Relaxed structures from a DFT study of these cases:
- N on Si's site with added H near the interface of SiO2 on Si(001) (model 3)
- N on Si's site near the interface of SiO2 on Si(001) (model 3)

They can include metastable forms and reference structures, such as a clean host or a free molecule. Learned potentials proposed many of the starting structures, and made any amorphous part.

A periodic cell (H7NO69Si132), relaxed in r2SCAN:
209
Lattice="10.8886 0 0 0 10.8886 0 0.5359 0.1607 30.0152" pbc="T T T"
O 2.791 8.229 0.145
O 8.299 2.738 0.24
Si 4.394 4.127 0.629
Si 1.638 7.132 0.595
Si 3.917 9.348 0.617
Si 1.277 1.331 0.711
Si 7.236 1.589 0.773
Si 9.408 3.813 0.828
Si 7.436 7.421 0.773
Si 9.136 9.136 0.751
Si 2.804 5.443 1.838
Si 5.559 8.253 1.947
Si 2.818 0.077 1.967
Si 8.3 5.559 1.975
Si 0.081 8.241 1.976
Si 5.666 2.807 2.065
Si 8.291 10.883 2.104
Si 10.909 2.655 2.172
Si 4.208 1.433 3.335
Si 1.464 4.13 3.319
Si 4.194 6.809 3.263
Si 6.955 4.217 3.416
Si 9.69 6.834 3.385
Si 1.438 9.617 3.351
Si 6.82 9.614 3.414
Si 9.609 1.317 3.531
Si 2.832 8.205 4.646
Si 2.834 2.791 4.698
Si 0.141 5.479 4.743
Si 5.524 5.531 4.743
Si 8.256 8.218 4.7
Si 5.515 0.096 4.774
Si 8.271 2.794 4.773
Si 0.127 10.899 4.83
Si 1.486 1.434 6.107
Si 6.891 1.454 6.125
Si 9.657 4.133 6.117
Si 4.165 4.159 6.097
Si 1.489 6.871 6.075
Si 6.897 6.895 6.104
Si 9.603 9.549 6.124
Si 4.151 9.581 6.073
Si 8.266 5.507 7.44
Si 2.821 0.057 7.462
Si 8.264 0.073 7.468
Si 5.534 2.818 7.464
Si 11.008 2.774 7.485
Si 2.807 5.518 7.479
Si 10.992 8.199 7.453
Si 5.534 8.276 7.467
Si 9.644 1.408 8.847
Si 4.173 1.456 8.804
Si 6.915 4.161 8.826
Si 4.18 6.897 8.822
Si 9.622 6.854 8.814
Si 1.447 9.582 8.815
Si 1.435 4.153 8.864
Si 6.877 9.661 8.857
Si 8.261 8.244 10.135
Si 5.531 0.195 10.226
Si 2.838 2.798 10.192
Si 8.277 2.786 10.188
Si 5.556 5.543 10.165
Si 10.912 5.48 10.228
Si 2.807 8.249 10.194
Si 11.004 10.926 10.214
Si 1.495 1.426 11.549
Si 4.212 4.185 11.536
Si 1.43 6.834 11.521
Si 6.92 6.906 11.52
Si 9.589 9.564 11.537
Si 4.163 9.689 11.515
Si 6.885 1.578 11.649
Si 9.533 4.13 11.653
Si 5.552 8.328 12.794
Si 11.016 2.762 12.897
Si 2.838 5.514 12.88
Si 10.879 8.089 12.868
Si 8.195 10.933 12.865
Si 2.882 0.137 12.971
Si 7.988 5.409 13.016
Si 5.696 3.182 13.07
N 6.573 4.619 13.854
Si 9.63 1.335 14.145
Si 4.232 6.976 14.127
Si 1.425 9.463 14.128
Si 1.569 4.056 14.256
Si 6.902 9.551 14.281
Si 4.369 1.538 14.381
Si 9.567 6.69 14.362
Si 5.802 5.614 15.194
H 7.631 3.545 15.415
Si 10.905 10.749 15.429
Si 2.818 8.228 15.525
Si 11.123 5.367 15.648
Si 8.268 8.169 15.657
Si 5.653 10.95 15.723
Si 3.085 2.93 15.753
Si 8.611 2.53 15.857
O 1.117 0.86 16.129
Si 4.362 4.578 16.648
Si 1.899 6.538 16.872
Si 4.049 9.649 16.88
Si 9.467 9.667 16.949
Si 10.318 3.624 16.992
Si 7.37 1.022 17.104
Si 6.897 6.943 17.109
O 3.247 5.656 17.239
Si 0.98 1.945 17.324
O 2.511 2.497 17.282
O 8.378 10.715 17.612
H 3.174 10.528 17.706
O 5.254 4 17.878
O 10.193 8.886 18.19
O 1.211 7.027 18.273
Si 5.391 8.404 18.297
O 6.801 1.875 18.382
H 9.976 3.992 18.379
O 0.465 1.112 18.612
Si 6.372 3.369 18.847
O 7.667 4.355 18.931
O 9.603 6.385 18.916
Si 10.733 7.559 18.956
Si 8.028 5.95 19.074
O 6.054 9.663 19.168
O 4.74 7.425 19.456
Si 10.963 1.113 20.177
O 5.694 3.239 20.292
O 9.359 1.005 20.453
O 11.111 8.007 20.464
O 4.792 0.762 20.61
Si 5.691 10.308 20.622
O 7.718 6.304 20.651
O 0.617 2.495 20.784
O 0.75 10.66 20.799
O 3.207 2.778 21.056
Si 4.537 7.611 21.061
Si 4.729 2.286 21.164
O 7.075 10.714 21.33
O 1.612 4.858 21.419
O 3.027 7.175 21.442
O 4.854 9.165 21.425
Si 10.985 9.311 21.417
Si 1.767 3.239 21.631
Si 8.626 10.988 21.596
O 9.399 9.567 21.654
O 5.523 6.67 21.919
Si 7.014 6.089 22.106
Si 2.357 5.986 22.311
O 6.985 4.528 22.564
O 5.291 2.439 22.679
O 0.83 9.053 22.824
O 8.773 0.853 23.011
O 3.529 5.183 23.091
O 1.523 2.779 23.156
O 7.708 6.926 23.314
Si 6.242 3.446 23.527
O 1.392 6.591 23.453
H 1.98 3.222 23.878
Si 0.681 7.941 23.982
O 10.03 7.609 24.232
O 7.282 2.536 24.361
Si 8.14 1.169 24.455
O 5.365 4.261 24.623
Si 3.975 5.074 24.631
Si 8.563 7.164 24.669
O 7.213 10.797 24.923
O 2.779 4.219 25.329
O 4.14 6.536 25.29
O 1.319 8.486 25.346
O 9.378 1.42 25.467
O 8.648 5.769 25.507
O 7.973 8.348 25.621
O 5.459 8.825 25.715
H 2.792 10.503 25.79
Si 6.909 9.543 25.911
O 0.782 2.71 26.16
Si 4.584 7.633 26.4
Si 2.138 9.359 26.434
Si 10.18 2.222 26.611
Si 2.062 3.575 26.627
O 9.351 3.578 26.962
Si 8.967 5.158 26.974
O 3.272 8.342 27.038
O 3.143 2.61 27.338
O 5.317 4.149 27.414
O 6.951 10.163 27.421
O 5.45 6.826 27.516
O 1.665 4.778 27.623
O 10.208 6.008 27.62
O 1.125 9.922 27.571
O 5.404 1.442 27.724
O 10.374 1.167 27.834
O 7.637 5.336 27.872
Si 4.597 2.813 28.009
Si 6.048 5.437 28.104
Si 6.169 0.221 28.482
Si 0.577 5.541 28.541
Si 11.048 10.763 28.562
O 9.93 9.762 29.189
O 1.349 6.757 29.28
O 5.095 10.196 29.286
H 7.684 7.344 29.354
O 7.213 0.922 29.493
O 4.442 3.107 29.597
O 10.872 4.489 29.606
O 5.757 5.37 29.705
H 2.337 2.457 29.755
O 0.98 0.374 29.859

A periodic cell (H7NO69Si132), relaxed in r2SCAN:
209
Lattice="10.8886 0 0 0 10.8886 0 0.5359 0.1607 30.0152" pbc="T T T"
O 8.35 2.674 0.249
O 2.841 8.16 0.157
Si 4.427 4.097 0.638
Si 1.685 7.072 0.614
Si 3.956 9.285 0.633
Si 1.313 1.248 0.721
Si 9.163 9.072 0.744
Si 7.271 1.54 0.776
Si 9.468 3.741 0.834
Si 7.482 7.341 0.772
Si 2.846 5.384 1.859
Si 5.605 8.173 1.943
Si 8.355 5.48 1.975
Si 0.116 8.177 1.973
Si 2.854 10.884 1.982
Si 5.704 2.748 2.059
Si 8.321 10.812 2.097
Si 0.075 2.581 2.18
Si 4.262 1.35 3.329
Si 1.523 4.046 3.326
Si 4.254 6.727 3.272
Si 7.021 4.118 3.415
Si 9.748 6.749 3.38
Si 1.486 9.524 3.36
Si 6.872 9.523 3.411
Si 9.664 1.221 3.519
Si 2.891 2.697 4.696
Si 0.195 5.388 4.74
Si 5.589 5.425 4.73
Si 2.883 8.109 4.651
Si 8.309 8.12 4.692
Si 8.333 2.681 4.774
Si 0.173 10.802 4.826
Si 5.564 10.886 4.766
Si 1.544 1.328 6.093
Si 6.955 1.327 6.123
Si 4.241 4.048 6.086
Si 9.731 4.019 6.109
Si 1.549 6.762 6.077
Si 6.965 6.772 6.087
Si 9.662 9.438 6.115
Si 4.211 9.475 6.069
Si 8.337 5.382 7.424
Si 0.156 8.088 7.448
Si 5.589 8.132 7.44
Si 2.873 10.838 7.447
Si 0.201 2.665 7.483
Si 5.6 2.693 7.452
Si 2.888 5.406 7.464
Si 8.316 10.816 7.471
Si 4.246 1.321 8.787
Si 9.703 1.291 8.811
Si 6.98 4.039 8.804
Si 9.7 6.709 8.802
Si 4.238 6.781 8.828
Si 1.505 9.471 8.798
Si 6.947 9.45 8.841
Si 1.565 4.023 8.856
Si 5.569 10.854 10.149
Si 2.972 2.68 10.217
Si 8.338 2.659 10.153
Si 5.621 5.406 10.153
Si 11.056 5.37 10.185
Si 8.305 8.015 10.165
Si 2.857 8.141 10.191
Si 11.053 10.813 10.176
Si 1.58 1.296 11.497
Si 6.952 1.301 11.494
Si 9.701 3.994 11.543
Si 1.538 6.713 11.544
Si 9.665 9.387 11.462
Si 4.22 9.532 11.541
Si 4.372 4.064 11.607
Si 6.951 6.666 11.612
Si 0.242 2.652 12.828
Si 10.938 7.989 12.846
Si 5.576 8.143 12.842
Si 8.252 10.723 12.751
Si 2.98 5.432 12.928
Si 5.832 2.753 12.984
Si 8.236 5.161 12.99
Si 2.908 10.917 12.957
Si 9.639 1.229 13.944
N 7.241 3.738 13.931
Si 1.413 9.415 14.12
Si 1.575 4.057 14.209
Si 6.879 9.493 14.238
Si 9.549 6.69 14.346
Si 4.281 6.889 14.303
Si 4.271 1.497 14.399
H 6.692 4.385 14.622
Si 8.29 2.658 15.137
Si 10.879 10.738 15.367
Si 2.782 8.19 15.536
Si 11.083 5.392 15.559
Si 5.545 10.876 15.644
Si 8.22 8.188 15.668
Si 3.043 3.068 15.796
Si 5.764 5.842 15.769
O 1.041 0.889 16.078
Si 9.94 3.634 16.553
Si 7.2 1.246 16.745
Si 1.723 6.6 16.901
Si 3.957 9.662 16.902
Si 9.351 9.819 16.867
Si 4.178 4.756 16.952
Si 0.708 2.05 17.161
O 2.203 2.699 17.216
O 8.35 0.187 17.275
Si 6.844 7.244 17.327
O 2.89 5.636 17.516
H 3.058 10.653 17.557
H 9.356 3.995 17.857
O 6.741 2.18 17.996
O 0.969 7.336 18.137
O 4.914 4.105 18.261
O 9.865 9.097 18.255
Si 5.353 8.647 18.438
O 11.074 1.313 18.503
Si 6.272 3.472 18.854
O 9.51 6.493 18.925
Si 10.527 7.764 18.929
O 7.492 4.542 18.952
Si 7.929 6.106 19.15
O 5.924 9.94 19.297
O 4.752 7.605 19.572
Si 10.869 1.306 20.103
O 5.892 2.998 20.339
O 10.983 8.181 20.423
O 9.291 1.266 20.523
O 0.677 2.65 20.632
O 0.647 10.826 20.685
O 7.72 6.403 20.752
Si 5.612 10.458 20.803
O 4.565 0.794 20.874
O 3.276 3.054 20.961
Si 4.703 2.369 21.229
Si 4.563 7.705 21.181
O 1.575 5.013 21.392
Si 10.888 9.497 21.359
O 6.997 10.995 21.417
Si 1.792 3.393 21.525
O 3.031 7.313 21.516
Si 8.567 0.325 21.64
O 4.954 9.22 21.625
O 9.309 9.775 21.62
O 5.503 6.684 22.003
Si 7.012 6.143 22.189
Si 2.307 6.114 22.323
O 7.003 4.575 22.627
O 5.185 2.596 22.761
O 0.754 9.224 22.754
O 1.55 2.838 23.022
O 8.757 0.998 23.09
O 3.436 5.276 23.128
O 1.305 6.743 23.416
O 7.712 6.982 23.388
Si 6.203 3.539 23.596
H 2.013 3.233 23.767
Si 0.654 8.127 23.933
O 10.013 7.822 24.275
Si 8.069 1.225 24.525
O 7.181 2.579 24.455
O 5.35 4.421 24.656
Si 3.907 5.135 24.655
Si 8.594 7.244 24.718
O 7.165 10.81 24.925
O 1.389 8.683 25.243
O 2.762 4.18 25.31
O 4.004 6.582 25.351
O 8.775 5.839 25.524
O 9.279 1.443 25.575
O 7.942 8.369 25.693
O 5.424 8.828 25.735
Si 6.869 9.56 25.926
H 2.856 10.638 25.893
O 0.753 2.671 26.16
Si 4.521 7.666 26.438
Si 2.15 9.47 26.43
Si 2.031 3.553 26.607
Si 10.15 2.239 26.669
O 9.372 3.628 27.007
Si 8.979 5.206 27.002
O 3.23 8.418 27.07
O 3.108 2.61 27.356
O 5.282 4.143 27.422
O 6.927 10.179 27.428
O 5.372 6.83 27.548
O 1.078 9.973 27.537
O 1.616 4.783 27.561
O 5.369 1.433 27.748
O 10.174 6.038 27.745
O 7.589 5.373 27.802
O 10.352 1.202 27.909
Si 4.566 2.808 28.021
Si 6.01 5.441 28.096
Si 6.152 0.22 28.499
Si 0.586 5.511 28.566
Si 11.023 10.765 28.581
O 9.923 9.729 29.186
O 1.402 6.696 29.303
O 5.106 10.173 29.311
H 7.733 7.259 29.355
O 7.219 0.912 29.489
O 4.431 3.096 29.612
O 10.944 4.411 29.618
H 2.384 2.344 29.747
O 5.779 5.341 29.707
O 0.971 0.309 29.892

A periodic cell (H7NO69Si132), relaxed in r2SCAN:
209
Lattice="10.8886 0 0 0 10.8886 0 0.5359 0.1607 30.0152" pbc="T T T"
O 8.356 2.67 0.246
O 2.846 8.155 0.155
Si 4.43 4.096 0.64
Si 1.69 7.069 0.615
Si 3.96 9.281 0.633
Si 1.319 1.24 0.722
Si 9.166 9.068 0.741
Si 7.275 1.539 0.774
Si 9.475 3.735 0.83
Si 7.487 7.334 0.769
Si 2.85 5.381 1.861
Si 5.611 8.167 1.939
Si 8.362 5.474 1.97
Si 0.12 8.173 1.97
Si 2.859 10.877 1.983
Si 5.708 2.744 2.057
Si 8.324 10.808 2.093
Si 0.081 2.576 2.178
Si 4.268 1.344 3.327
Si 1.528 4.04 3.325
Si 4.261 6.721 3.27
Si 7.031 4.11 3.411
Si 9.753 6.743 3.376
Si 1.492 9.516 3.358
Si 6.877 9.517 3.408
Si 9.67 1.213 3.515
Si 2.889 8.101 4.648
Si 2.897 2.69 4.693
Si 0.2 5.381 4.737
Si 5.598 5.416 4.723
Si 8.314 8.113 4.688
Si 8.341 2.672 4.773
Si 0.179 10.795 4.822
Si 5.57 10.88 4.763
Si 1.549 1.321 6.088
Si 6.963 1.317 6.122
Si 4.251 4.04 6.08
Si 9.739 4.01 6.107
Si 1.555 6.753 6.073
Si 6.972 6.762 6.081
Si 9.669 9.43 6.11
Si 4.218 9.468 6.065
Si 5.608 2.685 7.448
Si 8.343 5.372 7.42
Si 0.162 8.08 7.441
Si 5.596 8.12 7.432
Si 2.878 10.831 7.441
Si 0.209 2.655 7.481
Si 2.897 5.396 7.455
Si 8.324 10.805 7.47
Si 4.256 1.308 8.78
Si 9.706 1.284 8.809
Si 1.586 4.008 8.848
Si 6.986 4.03 8.802
Si 9.713 6.695 8.795
Si 4.241 6.774 8.819
Si 6.96 9.425 8.835
Si 1.509 9.465 8.792
Si 5.62 5.401 10.143
Si 5.584 10.835 10.131
Si 2.991 2.666 10.218
Si 8.342 2.65 10.155
Si 0.186 5.354 10.168
Si 8.316 7.989 10.167
Si 2.86 8.134 10.184
Si 11.057 10.805 10.173
Si 1.585 1.288 11.493
Si 6.935 1.294 11.482
Si 9.709 4.004 11.528
Si 1.538 6.707 11.535
Si 9.666 9.377 11.456
Si 4.227 9.528 11.526
Si 4.396 4.048 11.608
Si 6.963 6.631 11.614
Si 8.257 10.727 12.736
Si 0.234 2.641 12.816
Si 10.93 7.972 12.844
Si 5.604 8.147 12.817
Si 2.977 5.409 12.909
Si 5.911 2.8 13.001
Si 8.186 5.061 13.006
Si 2.923 10.916 12.95
N 7.321 3.653 13.799
Si 9.646 1.212 13.951
Si 1.431 9.394 14.11
Si 1.56 4.056 14.198
Si 4.271 6.903 14.247
Si 6.878 9.505 14.226
Si 9.516 6.654 14.321
Si 4.297 1.521 14.373
Si 8.243 2.692 15.048
H 6.613 5.048 15.423
Si 10.898 10.72 15.355
Si 11.06 5.386 15.549
Si 2.79 8.169 15.542
Si 8.223 8.194 15.645
Si 5.542 10.891 15.633
Si 3.023 3.053 15.774
Si 5.615 6.013 15.947
O 1.038 0.881 16.084
Si 9.895 3.623 16.512
Si 7.206 1.279 16.702
Si 9.348 9.83 16.846
Si 1.688 6.592 16.898
Si 3.948 9.681 16.891
Si 4.095 4.717 17.018
Si 0.677 2.055 17.144
O 8.362 0.218 17.224
O 2.173 2.71 17.2
Si 6.875 7.353 17.39
H 3.024 10.662 17.525
O 2.823 5.613 17.564
H 9.319 4.002 17.816
O 6.76 2.202 17.973
O 0.942 7.375 18.11
O 4.878 4.055 18.286
O 9.823 9.113 18.253
O 11.049 1.336 18.499
Si 5.335 8.716 18.463
Si 6.268 3.463 18.857
O 7.45 4.579 18.937
O 9.503 6.502 18.924
Si 10.506 7.787 18.92
Si 7.925 6.126 19.169
O 5.9 10.002 19.323
O 4.75 7.649 19.582
Si 10.865 1.33 20.1
O 5.912 2.976 20.345
O 10.97 8.204 20.412
O 9.29 1.3 20.539
O 0.692 2.669 20.618
O 0.64 10.846 20.677
O 7.738 6.406 20.771
Si 5.605 10.489 20.842
O 4.544 0.81 20.929
O 3.291 3.092 20.95
Si 4.705 2.39 21.244
Si 4.569 7.725 21.195
O 6.994 0.142 21.44
O 1.58 5.034 21.389
Si 10.88 9.517 21.351
Si 1.802 3.415 21.515
O 3.038 7.332 21.526
O 9.302 9.8 21.617
Si 8.567 0.354 21.653
O 4.971 9.232 21.655
O 5.509 6.689 21.997
Si 7.019 6.154 22.205
Si 2.309 6.131 22.328
O 7.012 4.586 22.641
O 0.749 9.239 22.743
O 5.178 2.631 22.774
O 1.564 2.85 23.009
O 8.764 1.016 23.106
O 3.435 5.292 23.133
O 1.3 6.76 23.413
O 7.71 6.997 23.402
Si 6.206 3.558 23.613
H 2.022 3.246 23.759
Si 0.654 8.147 23.928
O 10.013 7.845 24.275
Si 8.065 1.233 24.538
O 7.175 2.586 24.467
O 5.355 4.448 24.666
Si 3.903 5.146 24.662
Si 8.6 7.258 24.727
O 7.16 10.814 24.923
O 1.397 8.706 25.232
O 2.765 4.176 25.306
O 3.987 6.592 25.36
O 8.79 5.851 25.527
O 9.269 1.445 25.594
O 7.945 8.379 25.704
O 5.424 8.828 25.735
Si 6.866 9.565 25.929
H 2.861 10.655 25.898
O 0.749 2.671 26.157
Si 4.515 7.674 26.444
Si 2.152 9.487 26.428
Si 2.027 3.555 26.603
Si 10.149 2.244 26.679
O 9.375 3.637 27.011
Si 8.98 5.214 27.006
O 3.228 8.433 27.072
O 3.102 2.615 27.359
O 5.274 4.146 27.422
O 6.924 10.186 27.428
O 1.607 4.792 27.544
O 1.073 9.984 27.529
O 5.363 6.833 27.553
O 5.362 1.436 27.749
O 7.581 5.379 27.79
O 10.168 6.045 27.76
O 10.355 1.212 27.921
Si 4.56 2.811 28.023
Si 6.005 5.443 28.096
Si 6.148 0.225 28.501
Si 0.587 5.511 28.567
Si 11.022 10.768 28.583
O 9.923 9.727 29.182
O 1.409 6.691 29.303
O 5.105 10.173 29.311
H 7.738 7.255 29.351
O 7.218 0.917 29.486
O 4.428 3.099 29.613
O 10.954 4.401 29.613
H 2.39 2.33 29.743
O 5.782 5.339 29.706
O 0.973 0.3 29.897

A periodic cell (H7NO69Si132, charge +1, net moment 1 μB), relaxed in r2SCAN:
209
Lattice="10.8886 0 0 0 10.8886 0 0.5359 0.1607 30.0152" pbc="T T T"
O 8.349 2.679 0.243
O 2.84 8.165 0.153
Si 4.426 4.097 0.63
Si 1.684 7.077 0.607
Si 3.954 9.29 0.626
Si 1.31 1.253 0.714
Si 9.161 9.072 0.738
Si 7.271 1.544 0.767
Si 9.467 3.744 0.828
Si 7.48 7.343 0.763
Si 2.845 5.387 1.849
Si 5.605 8.178 1.934
Si 8.354 5.484 1.965
Si 0.115 8.181 1.964
Si 2.853 10.89 1.973
Si 5.704 2.75 2.05
Si 8.321 10.816 2.087
Si 0.075 2.587 2.174
Si 4.262 1.355 3.319
Si 1.523 4.052 3.316
Si 4.254 6.73 3.259
Si 1.486 9.53 3.348
Si 7.023 4.122 3.403
Si 9.747 6.754 3.369
Si 6.87 9.529 3.401
Si 9.663 1.225 3.508
Si 2.884 8.114 4.635
Si 2.891 2.703 4.683
Si 0.195 5.394 4.728
Si 5.591 5.43 4.714
Si 8.309 8.127 4.679
Si 8.334 2.686 4.763
Si 0.174 10.808 4.813
Si 5.564 10.893 4.756
Si 1.544 1.334 6.078
Si 6.956 1.335 6.112
Si 9.733 4.024 6.096
Si 4.245 4.055 6.068
Si 1.55 6.769 6.062
Si 6.965 6.778 6.072
Si 9.663 9.446 6.101
Si 4.211 9.48 6.055
Si 5.6 2.702 7.438
Si 2.893 5.412 7.443
Si 8.336 5.386 7.406
Si 0.158 8.098 7.429
Si 5.592 8.138 7.423
Si 2.871 10.844 7.43
Si 0.205 2.671 7.47
Si 8.321 10.827 7.458
Si 4.246 1.324 8.768
Si 9.705 1.302 8.802
Si 1.581 4.026 8.834
Si 6.981 4.046 8.791
Si 9.705 6.713 8.776
Si 4.239 6.788 8.808
Si 1.504 9.479 8.784
Si 6.951 9.457 8.821
Si 8.339 2.67 10.144
Si 0.182 5.376 10.148
Si 5.616 5.416 10.134
Si 8.312 8.021 10.136
Si 5.575 10.864 10.126
Si 2.981 2.681 10.206
Si 2.86 8.15 10.171
Si 11.054 10.821 10.168
Si 9.658 9.392 11.443
Si 1.581 1.305 11.493
Si 6.928 1.325 11.482
Si 9.697 4.038 11.51
Si 1.536 6.723 11.515
Si 4.218 9.552 11.516
Si 4.385 4.06 11.594
Si 6.952 6.686 11.581
Si 8.227 10.727 12.72
Si 11.106 2.666 12.8
Si 10.937 7.995 12.822
Si 5.584 8.17 12.809
Si 2.964 5.413 12.886
Si 5.906 2.839 12.999
Si 8.188 5.157 12.963
Si 2.922 10.928 12.954
N 7.3 3.773 13.803
Si 9.63 1.199 13.921
Si 1.421 9.409 14.107
Si 1.56 4.055 14.185
Si 4.266 6.893 14.221
Si 6.888 9.487 14.239
Si 9.55 6.675 14.301
Si 4.308 1.529 14.392
Si 8.359 2.857 14.894
Si 10.877 10.728 15.361
Si 11.084 5.397 15.543
Si 2.759 8.133 15.526
Si 8.235 8.156 15.64
Si 5.462 10.8 15.641
H 7.351 2.059 15.828
Si 3.004 3.036 15.764
Si 5.656 5.959 15.844
O 1.019 0.884 16.086
Si 9.912 3.655 16.515
Si 4.158 4.661 16.946
Si 1.728 6.546 16.919
Si 3.895 9.595 16.918
Si 9.383 9.747 16.858
Si 7.01 0.943 17.062
Si 0.667 2.053 17.154
O 2.157 2.715 17.196
O 8.347 0.093 17.324
Si 6.889 7.256 17.354
O 2.917 5.592 17.518
H 3.001 10.589 17.573
H 9.242 4.014 17.775
O 6.78 2.068 18.173
O 4.939 3.976 18.203
O 0.998 7.268 18.176
O 9.901 9.029 18.235
Si 5.339 8.636 18.444
O 11.024 1.338 18.497
Si 6.271 3.436 18.922
O 7.481 4.514 18.943
O 9.519 6.45 18.947
Si 10.551 7.713 18.955
Si 7.94 6.072 19.18
O 5.888 9.975 19.257
O 4.791 7.586 19.581
Si 10.854 1.315 20.107
O 5.856 3.06 20.412
O 10.983 8.171 20.438
O 9.278 1.276 20.528
O 0.671 2.658 20.623
O 0.633 10.824 20.658
O 7.71 6.362 20.765
Si 5.598 10.476 20.792
O 4.564 0.819 20.861
O 3.25 3.057 21.004
Si 4.568 7.702 21.193
Si 4.674 2.381 21.285
O 1.558 5.026 21.396
Si 10.885 9.501 21.361
O 6.996 10.994 21.377
Si 1.759 3.407 21.548
O 3.035 7.307 21.498
Si 8.559 0.329 21.647
O 4.944 9.231 21.596
O 9.304 9.781 21.612
O 5.512 6.701 22.024
Si 7.01 6.13 22.221
Si 2.303 6.122 22.328
O 6.981 4.564 22.652
O 5.167 2.577 22.81
O 0.754 9.245 22.752
O 1.489 2.855 23.036
O 8.727 1.004 23.091
O 3.432 5.281 23.125
O 1.31 6.769 23.413
O 7.732 6.978 23.389
Si 6.188 3.533 23.637
H 1.937 3.244 23.796
Si 0.658 8.15 23.94
O 10.017 7.84 24.276
Si 8.06 1.221 24.543
O 7.172 2.577 24.486
O 5.331 4.428 24.675
Si 3.886 5.14 24.663
Si 8.606 7.247 24.728
O 7.158 10.802 24.923
O 1.399 8.71 25.24
O 2.737 4.181 25.299
O 3.981 6.589 25.352
O 8.789 5.838 25.521
O 9.281 1.435 25.576
O 7.94 8.366 25.696
O 5.42 8.821 25.727
Si 6.863 9.553 25.93
H 2.869 10.655 25.908
O 0.747 2.668 26.163
Si 4.512 7.668 26.44
Si 2.158 9.488 26.439
Si 2.025 3.552 26.609
Si 10.145 2.237 26.674
O 9.364 3.626 27.005
Si 8.98 5.205 27.002
O 3.229 8.427 27.075
O 3.11 2.612 27.345
O 5.282 4.144 27.418
O 6.923 10.175 27.428
O 5.365 6.828 27.543
O 1.079 9.986 27.538
O 1.617 4.784 27.56
O 5.37 1.435 27.74
O 10.174 6.037 27.744
O 7.587 5.381 27.792
O 10.344 1.206 27.916
Si 4.565 2.809 28.016
Si 6.009 5.442 28.091
Si 6.15 0.223 28.495
Si 0.588 5.514 28.564
Si 11.017 10.768 28.583
O 9.92 9.726 29.18
O 1.402 6.701 29.297
H 7.731 7.261 29.347
O 5.101 10.179 29.307
O 7.218 0.915 29.483
O 4.427 3.096 29.606
O 10.948 4.414 29.616
H 2.375 2.345 29.732
O 5.779 5.342 29.702
O 0.96 0.309 29.901
